Calculated properties

Compound & Space group & System & Functional & Remark & Principal ⁴⁷Ti hyperfine value (smallest in size) [MHz] & Principal ⁴⁷Ti hyperfine value (middle in size) [MHz] & Principal ⁴⁷Ti hyperfine value (largest in size) [MHz] & Core-polarization part of the isotropic ⁴⁷Ti hyperfine coupling [MHz] \\
\hline
rutile titanium dioxide & - & Mg$_{Ti}$–Mg$_{Ti}$ center, charge -1, spin 1/2, about C1 symmetry, nucleus: Ti with 6 O at 1.73 to 2.14 Å, 3.98 Å from the atom with the most spin & HSE06 hybrid DFT & this charge is never the stable one & -0.59 & -0.64 & -1.33 & -0.02 \\
tetragonal SrTiO3 & I4/mcm & Ir on Ti's site, charge +1, spin 1, about C1 symmetry, nucleus: Ti with 6 O at 1.86 to 2.11 Å, 3.99 Å from the atom with the most spin, mean of 2 alike & HSE06 hybrid DFT & hardly checked against measurements for such a metal; some of the distortion may be the host's own & 0.52 & 0.59 & 0.61 & -0.06 \\